Relaxed structures from a DFT study of Rh on Al's site in GaAl3P4 (P-43m)

They can include metastable forms and reference structures, such as a clean host or a free molecule. Learned potentials proposed many of the starting structures, and made any amorphous part.

A periodic cell (Al35Ga12P48Rh, charge -1, atomic moments summing to 1.9 μB), relaxed in r2SCAN:
96
Lattice="5.4726 10.9453 5.4726 5.4726 5.4726 -10.9453 -5.4726 10.9453 -5.4726" pbc="T T T"
P 1.353 17.8 -15.036
Al 2.736 10.942 -13.678
Al 0.001 13.688 -13.681
Al 2.715 16.429 -13.7
P 1.364 15.056 -12.313
P 4.091 17.79 -12.321
P 4.096 23.26 -12.32
Al 2.729 13.682 -10.953
Ga -0.025 16.433 -10.959
Al 2.714 19.17 -10.963
Al 2.762 8.225 -10.925
Ga 0.007 10.945 -10.944
Ga 5.452 10.929 -10.93
Al -2.735 13.68 -10.942
Ga 5.468 21.893 -10.945
P 4.132 9.555 -9.556
P 1.377 12.312 -9.572
P -1.372 15.043 -9.568
P 4.102 15.047 -9.579
P 1.369 17.787 -9.581
P 6.84 17.785 -9.573
P 4.103 20.519 -9.579
Al 2.758 5.483 -8.191
Al 0.012 8.205 -8.209
Rh 5.476 8.201 -8.207
Al -2.73 10.938 -8.208
Al 2.76 10.922 -8.223
Al 8.185 10.923 -8.196
Al -0.002 13.672 -8.211
Al 5.472 13.676 -8.21
Al 2.731 16.417 -8.216
Al 8.213 16.418 -8.203
Al 5.474 19.161 -8.208
Al 2.74 21.888 -8.212
P 4.119 6.857 -6.857
P 6.819 9.559 -6.859
P 1.377 9.573 -6.844
P -1.369 12.313 -6.844
P 4.103 12.313 -6.844
P 1.368 15.045 -6.845
P 6.842 15.047 -6.841
P 4.104 17.785 -6.848
P 9.575 17.786 -6.839
P 1.368 20.521 -6.843
P 6.845 20.518 -6.839
P 4.104 23.26 -6.844
Ga 0.004 5.474 -5.467
Al -2.732 8.208 -5.472
Al 2.755 8.192 -5.488
Ga 0.003 10.939 -5.48
Ga 5.494 10.93 -5.488
Ga -5.449 10.958 -5.461
Al -2.756 13.664 -5.459
Al 2.739 13.675 -5.477
Al 8.217 13.685 -5.465
Ga -0.006 16.411 -5.472
Ga 5.48 16.423 -5.467
Al 2.738 19.15 -5.476
P 1.373 6.842 -4.097
P -1.366 9.576 -4.106
P 4.106 9.575 -4.109
P 1.37 12.313 -4.102
P 6.846 12.319 -4.099
P -1.376 15.046 -4.105
P 4.105 15.046 -4.105
P 9.582 15.056 -4.105
P 1.369 17.785 -4.106
P 6.854 17.787 -4.1
P 4.107 20.516 -4.106
Al 0 2.732 -2.728
Al 2.729 5.461 -2.732
Al -0.005 8.205 -2.74
Al 5.472 8.205 -2.744
Al 2.738 10.934 -2.742
Al -0.009 13.678 -2.739
Al 5.479 13.682 -2.734
Al 2.737 16.413 -2.737
Al 0 19.149 -2.735
P 1.365 4.102 -1.364
P -1.373 6.845 -1.374
P 4.099 6.842 -1.373
P 1.365 9.575 -1.371
P 4.098 12.316 -1.375
P 1.367 15.046 -1.37
P 6.84 15.048 -1.365
P 4.103 17.786 -1.374
P 1.374 20.513 -1.377
Al 2.729 8.202 0.002
Ga -0.008 10.95 -0.007
Ga 5.471 10.945 0
Al 2.734 13.678 0.003
P 1.368 6.839 1.369
P 4.102 9.573 1.368
P 6.843 12.312 1.371
P 4.104 15.046 1.369
P 1.37 17.787 1.371

A periodic cell (Al35Ga12P48Rh, charge +1, atomic moments summing to 0.6 μB), relaxed in r2SCAN:
96
Lattice="5.4726 10.9453 5.4726 5.4726 5.4726 -10.9453 -5.4726 10.9453 -5.4726" pbc="T T T"
P 1.338 17.847 -14.956
Al 0.001 13.683 -13.678
Al 2.748 16.428 -13.638
P 1.379 15.041 -12.308
P 4.091 23.247 -12.314
Ga 0.032 16.444 -10.963
Ga 5.444 5.506 -10.914
Ga -0.007 10.953 -10.946
Al 2.744 13.679 -10.931
Al 2.773 19.123 -10.924
Ga 5.475 21.89 -10.941
P 4.077 9.535 -9.566
P 1.36 12.319 -9.567
P 6.843 12.31 -9.567
P -1.372 15.076 -9.599
P 4.11 15.052 -9.573
P 1.378 17.79 -9.567
P 4.108 20.526 -9.575
P 6.843 23.262 -9.568
Rh 5.464 8.268 -8.227
Al 2.713 10.948 -8.194
Al -2.753 10.959 -8.204
Al -0.013 13.707 -8.207
Al 5.476 13.685 -8.207
Al 2.741 16.413 -8.203
Al 0.004 19.158 -8.209
Al 5.474 19.156 -8.21
Al 2.732 21.885 -8.215
P 4.171 6.909 -6.91
P 6.847 9.485 -6.858
P 4.101 12.311 -6.855
P 1.341 9.587 -6.844
P -1.395 12.329 -6.827
P 1.367 15.052 -6.84
P 6.838 15.056 -6.843
P 4.098 17.798 -6.847
P 9.572 17.806 -6.837
P 1.363 20.528 -6.843
P 6.831 20.536 -6.85
P 4.096 23.264 -6.85
Al 2.737 2.748 -5.486
Al -2.743 8.218 -5.457
Al 2.74 8.251 -5.495
Ga 5.452 10.923 -5.498
Ga -0.012 10.961 -5.463
Al -2.738 13.726 -5.452
Al 2.734 13.68 -5.476
Al 8.2 13.677 -5.487
Ga 0.014 16.439 -5.473
Ga 5.456 16.417 -5.482
Al 8.171 19.149 -5.491
Al 2.733 19.165 -5.474
P 1.384 6.851 -4.126
P -1.378 9.593 -4.095
P 4.106 9.578 -4.106
P 1.373 12.316 -4.103
P 6.843 12.296 -4.129
P 9.57 15.044 -4.106
P -1.342 15.057 -4.102
P 4.095 15.051 -4.109
P 1.372 17.807 -4.093
P 6.818 17.798 -4.114
P 4.09 20.541 -4.102
Al 5.477 13.684 -2.76
Al -2.733 16.398 -2.757
Al 8.211 16.442 -2.781
Al 0.001 2.743 -2.736
Al -2.73 5.47 -2.735
Al 2.745 5.489 -2.743
Al 0.015 8.222 -2.736
Al 2.743 10.954 -2.735
Al 0.02 13.685 -2.728
Al 2.735 16.424 -2.734
Al -0.006 19.164 -2.721
Al 5.45 19.162 -2.742
P 1.37 4.115 -1.371
P -1.363 6.837 -1.365
P 4.106 6.851 -1.37
P 1.388 9.574 -1.366
P -1.336 12.311 -1.356
P 4.113 12.33 -1.376
P 1.377 15.056 -1.362
P 6.857 15.071 -1.389
P 4.093 17.801 -1.366
P 1.36 20.55 -1.336
Ga 0.018 5.471 0.007
Al 2.747 8.208 0.009
Ga 0.026 10.937 0.015
Ga 5.473 10.954 -0.001
Al 2.745 13.686 0.003
Ga 5.473 16.426 -0.011
P 4.111 9.582 1.374
P 1.383 12.32 1.379
P 6.843 12.333 1.364
P 4.116 15.058 1.365
Al 2.743 10.945 2.741

A periodic cell (Al17Ga6P24Rh, atomic moments summing to 1.3 μB), relaxed in r2SCAN:
48
Lattice="-5.4726 -5.4726 5.4726 -5.4726 5.4726 5.4726 -5.4726 0 -10.9453" pbc="T T T"
Ga -5.487 0.011 -10.9
P -6.86 1.368 -6.916
Ga -5.465 0.013 -5.526
Al -8.197 2.742 -5.507
Al -8.224 -2.726 -5.436
Ga -10.946 -0.012 -5.428
P -6.828 -1.346 -4.117
P -9.57 1.394 -4.119
P -9.573 -4.106 -4.035
P -12.303 -1.363 -3.991
Al -8.183 0.043 -2.769
Rh -10.944 -2.747 -2.728
Al -13.711 0.036 -2.704
Al -2.737 0.021 -2.739
Al -10.947 2.738 -2.73
P -9.585 -1.354 -1.472
P -15.065 -1.351 -1.351
P -4.104 -1.368 -1.391
P -12.331 1.393 -1.352
P -6.819 1.377 -1.372
P -9.56 4.092 -1.378
Al -8.225 -2.739 -0.06
Ga -10.943 -0.002 -0.044
Ga -5.47 -0.01 -0.002
Al -8.2 2.73 0.002
P -9.568 -4.101 1.335
P -12.28 -1.386 1.341
P -6.873 -1.369 1.347
P -9.571 1.357 1.359
P -4.119 1.356 1.391
P -6.847 4.105 1.382
Al -10.911 -2.737 2.732
Al -5.512 -2.734 2.735
Al -13.654 -0.033 2.724
Al -8.211 -0.003 2.742
Al -2.771 -0.039 2.745
Al -10.946 2.733 2.716
Al -5.479 2.736 2.758
P -6.853 -4.094 4.133
P -9.546 -1.38 4.132
P -4.144 -1.392 4.129
P -12.304 1.353 4.087
P -6.844 1.355 4.124
Al -8.193 -2.741 5.538
Ga -10.943 -0.009 5.476
Al -8.226 2.732 5.465
P -9.599 1.384 6.847
P -6.864 4.086 6.846

A periodic cell (Al17Ga6P24Rh, charge +2), relaxed in HSE06:
48
Lattice="-5.4726 -5.4726 5.4726 -5.4726 5.4726 5.4726 -5.4726 0 -10.9453" pbc="T T T"
P -6.793 1.419 -6.884
Al -8.214 -2.671 -5.482
Ga -10.892 0.016 -5.492
Ga -5.4 0 -5.468
Al -8.207 2.8 -5.461
P -6.831 -1.351 -4.123
P -9.56 1.384 -4.122
P -9.643 -4.038 -4.047
P -12.248 -1.42 -4.048
Al -8.2 0.013 -2.792
Rh -10.955 -2.733 -2.726
Al -13.69 0.01 -2.683
Al -2.737 -0.01 -2.737
Al -10.947 2.737 -2.736
Al -5.481 2.734 -2.705
P -9.643 -1.418 -1.425
P -4.097 -1.382 -1.376
P -6.866 1.345 -1.37
P -9.571 4.084 -1.369
P -15.063 -1.349 -1.347
P -12.336 1.388 -1.35
Al -8.202 -2.792 -0.001
Ga -11.001 0.016 0.015
Ga -5.477 -0.019 -0.018
Ga -0.075 0.004 -0.005
Al -8.203 2.721 0.008
P -6.86 -1.378 1.342
P -9.58 -4.089 1.389
P -12.328 -1.345 1.399
P -9.568 1.338 1.357
P -4.132 1.37 1.37
P -6.848 4.093 1.375
Al -5.465 -2.74 2.702
Al -8.209 -0.028 2.735
Al -2.733 0.011 2.672
Al -10.929 2.732 2.719
Al -13.689 0.015 2.8
Al -5.491 2.735 2.752
P -6.839 -4.087 4.084
P -9.559 -1.378 4.126
P -4.095 -1.348 4.077
P -6.85 1.339 4.114
P -12.288 1.371 4.103
Al -8.217 -2.791 5.472
Ga -10.941 -0.02 5.486
Al -8.215 2.72 5.465
P -9.554 1.343 6.84
P -6.848 4.084 6.842

A periodic cell (Al17Ga6P24Rh, charge +1, net moment 1 μB), relaxed in HSE06:
48
Lattice="-5.4726 -5.4726 5.4726 -5.4726 5.4726 5.4726 -5.4726 0 -10.9453" pbc="T T T"
P -6.849 -1.355 -9.566
P -6.892 1.463 -6.851
Al -8.165 -2.69 -5.511
Ga -5.439 0.049 -5.507
Ga -10.931 -0.037 -5.437
Al -8.255 2.785 -5.433
P -9.525 -4.018 -4.091
P -6.81 -1.344 -4.14
P -9.591 1.369 -4.098
P -12.282 -1.445 -3.989
Al -8.201 -0.006 -2.789
Rh -10.948 -2.817 -2.74
Al -13.698 -0.001 -2.684
Al -2.735 -0.003 -2.737
Al -5.47 2.732 -2.723
Al -10.947 2.75 -2.736
P -9.621 -1.453 -1.477
P -4.098 -1.376 -1.374
P -12.303 1.371 -1.375
P -6.864 1.352 -1.385
P -9.571 4.117 -1.379
Al -8.204 -2.776 -0.026
Ga -10.963 -0.036 -0.037
Ga -5.487 -0.011 -0.015
Al -8.21 2.733 -0.007
P -6.866 -1.378 1.346
P -9.572 1.333 1.335
P -9.569 -4.09 1.371
P -12.312 -1.36 1.38
P -4.141 1.368 1.375
P -6.846 4.095 1.373
Al -5.479 -2.737 2.722
Al -8.211 -0.014 2.736
Al -2.755 0.022 2.714
Al -10.922 2.734 2.706
Al -13.661 0.018 2.759
Al -5.498 2.732 2.765
P -6.85 -4.087 4.104
P -9.557 -1.38 4.125
P -4.106 -1.359 4.096
P -6.848 1.332 4.138
P -12.279 1.37 4.096
P -4.14 4.128 4.139
Ga -5.507 -5.424 5.505
Al -8.217 -2.773 5.5
Ga -10.933 -0.009 5.485
Al -8.21 2.733 5.48
P -9.56 1.357 6.857

A periodic cell (Al17Ga6P24Rh, net moment 2 μB), relaxed in HSE06:
48
Lattice="-5.4726 -5.4726 5.4726 -5.4726 5.4726 5.4726 -5.4726 0 -10.9453" pbc="T T T"
P -6.839 -1.346 -9.565
Al -8.186 0.058 -8.213
P -9.542 -1.351 -6.857
P -6.849 1.478 -6.83
Ga -10.948 -5.425 -5.456
Al -8.168 -2.721 -5.508
Ga -10.944 -0.051 -5.457
Ga -5.47 0.048 -5.493
Al -8.253 2.754 -5.436
P -9.573 -3.998 -4.114
P -6.826 -1.356 -4.121
P -9.593 1.342 -4.086
P -4.107 1.372 -4.085
Rh -10.948 -2.738 -2.735
Al -8.236 -0.052 -2.739
Al -13.66 -0.049 -2.735
Al -2.736 -0.008 -2.737
Al -10.947 2.738 -2.737
Al -5.503 2.735 -2.739
P -6.827 -4.098 -1.363
P -9.581 -1.476 -1.356
P -4.101 -1.376 -1.364
P -12.3 1.344 -1.386
P -6.875 1.35 -1.384
P -9.581 4.125 -1.381
Al -8.181 -2.76 0.035
Ga -10.948 -0.048 -0.016
Ga -5.487 -0.003 -0.006
Al -8.222 2.738 -0.012
P -12.349 -1.351 1.386
P -6.83 -1.372 1.387
P -9.58 1.352 1.352
P -4.121 1.373 1.362
P -6.845 4.095 1.365
Al -5.445 -2.736 2.738
Al -8.211 0 2.737
Al -13.705 0.058 2.739
Al -10.938 2.736 2.725
Al -5.483 2.733 2.748
P -6.841 -4.099 4.086
P -9.592 -1.373 4.086
P -6.84 1.35 4.123
P -4.124 4.115 4.119
Al -8.239 -2.759 5.438
Ga -10.935 -0.002 5.476
Al -8.199 2.738 5.485
P -6.846 -1.474 6.834
P -9.548 1.352 6.856

A periodic cell (Al17Ga6P24Rh, charge -1, net moment 3 μB), relaxed in HSE06:
48
Lattice="-5.4726 -5.4726 5.4726 -5.4726 5.4726 5.4726 -5.4726 0 -10.9453" pbc="T T T"
Al -8.193 0.007 -8.194
P -6.83 1.376 -6.85
Al -8.228 -2.753 -5.461
Ga -5.5 0 -5.481
Al -8.194 2.719 -5.483
P -9.594 -4.094 -4.092
P -12.295 -1.381 -4.094
P -6.858 -1.375 -4.094
P -9.577 1.369 -4.104
P -4.108 1.366 -4.107
Al -13.661 -0.009 -2.751
Rh -10.949 -2.741 -2.734
Al -5.486 -2.736 -2.734
Al -8.231 -0.009 -2.722
Al -2.739 0.007 -2.737
Al -10.948 2.729 -2.736
P -6.848 -4.105 -1.366
P -15.034 -1.375 -1.378
P -9.597 -1.382 -1.379
P -4.105 -1.371 -1.371
P -12.317 1.369 -1.367
P -6.843 1.372 -1.367
P -9.58 4.102 -1.368
Al -8.23 -2.724 -0.012
Ga -16.393 0.002 0.006
Ga -10.936 -0.012 -0.011
Ga -5.473 0.001 0.002
Al -8.214 2.74 -0.001
P -12.318 -1.368 1.369
P -6.846 -1.37 1.372
P -9.578 1.377 1.377
P -4.098 1.368 1.367
P -6.842 4.103 1.372
Al -10.949 -2.735 2.73
Al -5.474 -2.736 2.742
Al -13.7 0.009 2.722
Al -8.21 0.006 2.736
Al -5.462 2.738 2.735
P -6.842 -4.107 4.106
P -9.575 -1.371 4.099
P -4.104 -1.37 4.103
P -6.841 1.377 4.096
Al -8.19 -2.722 5.484
Ga -10.946 0 5.469
Ga -5.483 -0.011 5.482
Al -8.206 2.739 5.474
P -9.578 1.372 6.84
P -6.841 4.103 6.84

A periodic cell (Al17Ga6P24Rh, charge -2, net moment 2 μB), relaxed in HSE06:
48
Lattice="-5.4726 -5.4726 5.4726 -5.4726 5.4726 5.4726 -5.4726 0 -10.9453" pbc="T T T"
P -6.838 -1.332 -9.567
Al -8.206 0.028 -8.156
P -6.911 1.411 -6.801
Ga -10.884 -5.436 -5.451
Al -8.183 -2.759 -5.495
Ga -5.537 0.037 -5.496
Ga -10.984 -0.055 -5.415
Al -8.238 2.714 -5.449
P -9.509 -4.062 -4.145
P -6.845 -1.379 -4.092
P -9.602 1.36 -4.076
P -12.263 -1.437 -4.022
Al -13.645 -0.037 -2.762
Rh -10.948 -2.892 -2.738
Al -5.481 -2.737 -2.732
Al -8.248 -0.037 -2.711
Al -2.739 0.014 -2.736
Al -10.947 2.742 -2.736
P -9.629 -1.44 -1.452
P -6.852 -4.101 -1.365
P -4.104 -1.363 -1.361
P -12.29 1.36 -1.396
P -6.849 1.384 -1.386
P -9.583 4.14 -1.378
Ga -10.906 -0.056 -0.06
Al -8.248 -2.692 -0.043
Ga -5.487 0.017 0.004
Al -8.228 2.752 -0.017
P -9.569 -4.104 1.352
P -12.306 -1.376 1.362
P -6.852 -1.37 1.374
P -9.587 1.375 1.362
P -4.098 1.372 1.366
P -6.845 4.11 1.361
Al -10.937 -2.734 2.717
Al -13.688 0.028 2.684
Al -8.21 0.023 2.737
Al -5.469 2.736 2.733
Al -5.484 -2.734 2.756
P -6.853 -4.104 4.121
P -9.568 -1.37 4.1
P -4.113 -1.377 4.11
P -6.834 1.375 4.112
P -4.104 4.093 4.092
Al -8.172 -2.692 5.517
Ga -10.935 0.017 5.467
Al -8.194 2.752 5.49
P -9.572 1.382 6.858

A periodic cell (Al17Ga6P24Rh, charge -4), relaxed in HSE06:
48
Lattice="-5.4726 -5.4726 5.4726 -5.4726 5.4726 5.4726 -5.4726 0 -10.9453" pbc="T T T"
P -6.831 -1.348 -9.57
Al -8.158 0.028 -8.122
P -6.776 1.413 -6.891
P -9.573 -1.39 -6.819
Ga -5.597 0.004 -5.495
Al -8.156 2.65 -5.528
Al -8.262 -2.823 -5.42
P -9.64 -4.062 -4.061
P -12.244 -1.428 -4.064
P -6.896 -1.412 -4.052
P -9.579 1.358 -4.104
P -4.114 1.353 -4.128
Al -13.599 -0.048 -2.804
Rh -10.946 -2.751 -2.737
Al -5.509 -2.732 -2.704
Al -8.291 -0.048 -2.671
Al -2.741 0.026 -2.737
Al -10.945 2.707 -2.739
P -6.886 -4.108 -1.367
P -9.645 -1.425 -1.41
P -4.107 -1.355 -1.352
P -12.31 1.359 -1.373
P -6.837 1.396 -1.381
P -9.592 4.125 -1.373
Al -8.281 -2.672 -0.046
Ga -16.297 -0.001 0.02
Ga -10.889 -0.042 -0.047
Ga -5.482 0.031 0.02
Al -8.234 2.751 -0.015
P -12.317 -1.388 1.344
P -6.847 -1.368 1.392
P -9.589 1.411 1.406
P -4.061 1.366 1.364
P -6.845 4.117 1.357
Al -13.737 0.027 2.648
Al -10.943 -2.724 2.699
Al -8.209 0.038 2.742
Al -5.441 2.74 2.706
Al -5.483 -2.725 2.778
P -6.836 -4.126 4.127
P -9.579 -1.368 4.086
P -6.829 1.416 4.074
Al -8.136 -2.672 5.514
Ga -10.945 0.03 5.454
Ga -5.527 -0.046 5.517
Al -8.191 2.751 5.491
P -9.588 1.393 6.857
P -9.524 -1.412 9.524

A periodic cell (Al17Ga6P24Rh, charge -3, net moment 1 μB), relaxed in HSE06:
48
Lattice="-5.4726 -5.4726 5.4726 -5.4726 5.4726 5.4726 -5.4726 0 -10.9453" pbc="T T T"
P -6.828 -1.327 -9.571
Al -8.162 0.064 -8.147
P -9.541 -1.376 -6.84
P -6.82 1.451 -6.849
Al -8.201 -2.8 -5.468
Ga -5.561 0.043 -5.496
Al -8.211 2.672 -5.487
P -9.593 -4.005 -4.092
P -12.289 -1.447 -4.119
P -6.857 -1.392 -4.085
P -9.599 1.341 -4.087
Al -13.612 -0.068 -2.793
Rh -10.959 -2.734 -2.74
Al -5.487 -2.731 -2.725
Al -8.271 -0.068 -2.693
Al -2.734 0.023 -2.741
Al -10.943 2.73 -2.741
P -6.862 -4.094 -1.363
P -9.59 -1.462 -1.381
P -4.101 -1.353 -1.362
P -12.286 1.34 -1.397
P -6.853 1.382 -1.391
P -9.587 4.145 -1.381
Al -8.225 -2.684 0
Ga -10.896 -0.071 -0.049
Ga -16.323 0.05 0.024
Ga -5.482 0.03 0.009
Al -8.229 2.76 -0.026
P -9.578 -4.105 1.359
P -12.343 -1.37 1.352
P -6.822 -1.358 1.406
P -9.584 1.395 1.369
P -4.079 1.384 1.354
P -6.841 4.119 1.351
Al -10.966 -2.722 2.696
Al -8.207 0.04 2.734
Al -13.727 0.063 2.664
Al -5.453 2.749 2.718
Al -5.451 -2.724 2.766
P -6.834 -4.106 4.106
P -9.596 -1.359 4.061
P -6.83 1.404 4.09
Al -8.186 -2.681 5.461
Ga -5.51 -0.064 5.497
Ga -10.933 0.03 5.455
Al -8.186 2.762 5.489
P -9.559 1.381 6.854
P -9.555 -1.384 9.554

A periodic cell (Al17Ga6P24Rh), relaxed in HSE06:
48
Lattice="-5.4726 -5.4726 5.4726 -5.4726 5.4726 5.4726 -5.4726 0 -10.9453" pbc="T T T"
P -6.853 -1.32 -9.548
P -9.586 -1.368 -6.83
P -6.981 1.505 -6.823
Al -8.111 -2.699 -5.54
Ga -5.473 0.101 -5.545
Ga -10.948 -5.374 -5.403
Ga -10.964 -0.09 -5.378
Al -8.308 2.775 -5.404
P -6.788 -1.326 -4.156
P -9.428 -3.983 -4.125
P -9.614 1.352 -4.067
P -12.286 -1.494 -3.922
Al -8.202 -0.029 -2.776
Rh -10.946 -2.943 -2.747
Al -13.698 -0.022 -2.697
Al -2.736 0.002 -2.736
Al -10.947 2.76 -2.736
P -9.618 -1.504 -1.547
P -4.098 -1.377 -1.37
P -12.279 1.352 -1.404
P -6.862 1.366 -1.395
P -9.569 4.15 -1.395
Al -8.212 -2.755 -0.06
Ga -10.928 -0.09 -0.095
Ga -5.499 -0.005 -0.014
Al -8.223 2.746 -0.021
P -6.871 -1.382 1.346
P -9.576 1.323 1.315
P -9.556 -4.086 1.355
P -12.304 -1.37 1.36
P -4.159 1.372 1.378
P -6.846 4.095 1.372
Al -10.934 -2.738 2.733
Al -5.489 -2.733 2.74
Al -13.635 0.034 2.723
Al -8.211 -0.003 2.737
Al -10.916 2.737 2.689
Al -2.781 0.041 2.753
Al -5.504 2.734 2.784
P -6.863 -4.083 4.119
P -9.552 -1.383 4.126
P -12.263 1.374 4.093
P -6.845 1.322 4.16
P -4.162 4.145 4.155
Al -8.211 -2.752 5.534
Ga -10.923 -0.003 5.484
Al -8.198 2.746 5.496
P -9.564 1.37 6.867

A periodic cell (Al17Ga6P24Rh, charge -2), relaxed in HSE06:
48
Lattice="-5.4726 -5.4726 5.4726 -5.4726 5.4726 5.4726 -5.4726 0 -10.9453" pbc="T T T"
P -6.813 -1.298 -9.57
Al -8.148 0.121 -8.177
P -9.5 -1.341 -6.863
P -6.855 1.56 -6.827
Al -8.13 -2.766 -5.535
Ga -5.532 0.108 -5.518
Ga -10.869 -5.364 -5.445
Al -8.272 2.708 -5.428
P -9.548 -3.909 -4.133
P -6.82 -1.36 -4.131
P -9.615 1.306 -4.068
Al -5.464 -2.72 -2.752
Al -13.613 -0.107 -2.787
Al -5.523 2.749 -2.779
Rh -10.94 -2.712 -2.743
Al -8.261 -0.108 -2.707
Al -2.728 0.01 -2.745
Al -10.937 2.742 -2.747
P -6.826 -4.081 -1.364
P -15.054 -1.359 -1.361
P -4.088 -1.362 -1.363
P -12.259 1.308 -1.425
P -6.879 1.363 -1.402
P -9.59 4.173 -1.394
P -9.541 -1.542 -1.338
Ga -10.896 -0.106 -0.053
Ga -5.483 0.023 -0.007
Al -8.232 2.766 -0.04
Al -8.153 -2.716 0.059
P -9.578 1.376 1.341
P -4.103 1.393 1.342
P -6.84 4.11 1.347
P -9.571 -4.092 1.378
P -6.786 -1.351 1.421
P -12.371 -1.338 1.368
Al -8.2 0.037 2.729
Al -13.727 0.12 2.683
Al -5.463 2.751 2.734
Al -5.408 -2.724 2.761
P -9.617 -1.351 4.034
P -6.831 -4.093 4.078
P -6.821 1.376 4.115
Al -8.246 -2.714 5.395
Ga -5.501 -0.109 5.502
Ga -10.921 0.023 5.46
Al -8.169 2.765 5.495
P -6.858 -1.54 6.791
P -9.526 1.363 6.855

A periodic cell (Al17Ga6P24Rh, charge -1, net moment 1 μB), relaxed in HSE06:
48
Lattice="-5.4726 -5.4726 5.4726 -5.4726 5.4726 5.4726 -5.4726 0 -10.9453" pbc="T T T"
P -6.831 -1.303 -9.553
Al -8.196 0.09 -8.175
P -9.548 -1.344 -6.85
P -6.945 1.521 -6.753
P -9.598 4.126 -6.817
Al -8.106 -2.717 -5.562
Ga -5.509 0.095 -5.495
Ga -10.908 -5.379 -5.443
Ga -10.975 -0.092 -5.409
Al -8.309 2.756 -5.374
P -9.467 -3.958 -4.186
P -6.818 -1.347 -4.12
P -12.264 -1.533 -4.03
P -9.624 1.328 -4.048
Rh -10.944 -2.962 -2.736
Al -13.631 -0.077 -2.749
Al -8.257 -0.08 -2.714
Al -2.735 0.007 -2.731
Al -5.497 2.743 -2.74
Al -10.945 2.757 -2.732
P -6.823 -4.085 -1.353
P -9.628 -1.536 -1.434
P -4.096 -1.371 -1.358
P -12.262 1.328 -1.414
P -6.879 1.359 -1.387
P -9.587 4.17 -1.383
Ga -10.91 -0.091 -0.055
Al -8.209 -2.721 0.003
Ga -5.49 0.011 -0.002
Al -8.233 2.759 -0.023
P -9.581 1.357 1.343
P -9.569 -4.086 1.385
P -6.835 -1.366 1.386
P -12.339 -1.344 1.387
P -4.125 1.386 1.365
P -6.846 4.102 1.368
Al -5.445 -2.728 2.748
Al -8.211 0.016 2.741
Al -13.691 0.088 2.711
Al -10.937 2.741 2.723
Al -5.481 2.741 2.762
P -6.846 -4.084 4.097
P -9.582 -1.369 4.098
P -6.836 1.352 4.139
Al -8.209 -2.724 5.481
Ga -10.927 0.011 5.481
Al -8.183 2.757 5.504
P -9.538 1.359 6.868

A periodic cell (Al17Ga6P24Rh, charge +2), relaxed in DD-RSH-CAM:
48
Lattice="-5.4726 -5.4726 5.4726 -5.4726 5.4726 5.4726 -5.4726 0 -10.9453" pbc="T T T"
P -6.793 1.427 -6.892
Al -8.217 -2.671 -5.48
Ga -10.892 0.014 -5.489
Ga -5.401 0.002 -5.471
Al -8.204 2.801 -5.463
P -6.834 -1.353 -4.122
P -9.557 1.389 -4.121
P -9.644 -4.03 -4.039
P -12.249 -1.427 -4.041
Al -8.202 0.012 -2.793
Rh -10.955 -2.731 -2.725
Al -13.688 0.009 -2.682
Al -2.737 -0.01 -2.737
Al -10.947 2.736 -2.736
Al -5.482 2.735 -2.705
P -9.641 -1.425 -1.432
P -4.095 -1.385 -1.378
P -6.87 1.346 -1.374
P -12.339 1.392 -1.35
P -9.569 4.081 -1.371
P -15.061 -1.351 -1.349
Al -8.204 -2.792 -0.002
Ga -11.001 0.013 0.013
Ga -5.478 -0.019 -0.018
Ga -0.074 0.006 -0.002
Al -8.204 2.72 0.008
P -6.863 -1.381 1.343
P -9.579 -4.086 1.392
P -12.332 -1.346 1.403
P -9.565 1.339 1.359
P -4.129 1.374 1.373
P -6.851 4.09 1.378
Al -5.464 -2.739 2.701
Al -8.208 -0.029 2.735
Al -2.73 0.013 2.671
Al -10.929 2.732 2.717
Al -13.692 0.018 2.801
Al -5.492 2.735 2.754
P -6.841 -4.084 4.08
P -9.555 -1.382 4.124
P -4.092 -1.35 4.073
P -6.853 1.34 4.112
P -12.29 1.374 4.099
Al -8.214 -2.791 5.474
Ga -10.941 -0.02 5.485
Al -8.215 2.719 5.465
P -9.55 1.344 6.844
P -6.85 4.081 6.844

A periodic cell (Al17Ga6P24Rh, charge +1, net moment 1 μB), relaxed in DD-RSH-CAM:
48
Lattice="-5.4726 -5.4726 5.4726 -5.4726 5.4726 5.4726 -5.4726 0 -10.9453" pbc="T T T"
P -6.852 -1.357 -9.564
P -6.898 1.47 -6.858
Al -8.164 -2.69 -5.511
Ga -5.441 0.053 -5.511
Ga -10.978 -5.42 -5.436
Ga -10.93 -0.041 -5.434
Al -8.256 2.786 -5.433
P -9.52 -4.009 -4.083
P -6.811 -1.345 -4.14
P -9.589 1.372 -4.095
P -12.287 -1.45 -3.983
Al -8.2 -0.007 -2.791
Rh -10.948 -2.814 -2.739
Al -13.698 -0.001 -2.683
Al -2.735 -0.004 -2.736
Al -5.47 2.731 -2.722
Al -10.946 2.751 -2.737
P -9.616 -1.458 -1.482
P -4.096 -1.38 -1.377
P -12.305 1.375 -1.378
P -6.868 1.354 -1.388
P -9.568 4.115 -1.381
Al -8.204 -2.777 -0.027
Ga -10.964 -0.04 -0.039
Ga -5.487 -0.012 -0.015
Al -8.211 2.732 -0.007
P -6.869 -1.381 1.348
P -9.57 1.333 1.336
P -9.567 -4.089 1.374
P -12.315 -1.363 1.383
P -4.14 1.371 1.378
P -6.848 4.091 1.376
Al -5.479 -2.737 2.721
Al -8.211 -0.014 2.736
Al -2.755 0.022 2.714
Al -10.922 2.734 2.704
Al -13.661 0.019 2.759
Al -5.498 2.732 2.767
P -6.852 -4.085 4.101
P -9.554 -1.383 4.123
P -4.103 -1.362 4.093
P -6.85 1.332 4.137
P -12.28 1.373 4.092
P -4.139 4.127 4.138
Al -8.216 -2.774 5.501
Ga -10.933 -0.01 5.485
Al -8.209 2.733 5.481
P -9.557 1.359 6.86
